molybdenum (Mo) in Im-3m, pair of substitutional aluminum (replacing molybdenum) and interstitial boron atoms, 108 atoms in the defect-free supercell / PBEsol on rescaled r²SCAN geometries (remark: not checked against measurements; too high if a lone guest has a lower form; the interaction reaches far, so further shells and periodic images may matter) / E_bind for the most energetically favourable geometry found (positive if bound): 0.342 eV
Ru in P63/mmc, Ti-H pair (Ti on Ru's site and interstitial H), 96-site supercell, 3.29 Å apart, sharing 3 host neighbours, H beside 6 Ru / RPBE on rescaled r²SCAN geometries (remark: not checked against measurements) / binding energy (positive for attraction): 0.049 eV
ruthenium aluminide (RuAl) in Pm-3m, pair of substitutional copper (replacing ruthenium) and interstitial oxygen atoms, CsCl structure type, 108 lattice sites, pair separation 4.71 Å, no common host nearest neighbours, O with 2 Al and 3 Ru nearest neighbours / RPBE on rescaled r²SCAN geometries (remark: not checked against measurements; the interaction reaches far, so further shells and periodic images may matter) / binding energy (positive for attraction): -0.060 eV
rhodium metal (Rh) in Fm-3m, pair of substitutional titanium (replacing rhodium) and interstitial nitrogen atoms, 108 atoms in the defect-free supercell / RPBE on rescaled r²SCAN geometries (remark: not checked against measurements; the interaction reaches far, so further shells and periodic images may matter) / E_bind for the most energetically favourable geometry found (positive if bound): 0.355 eV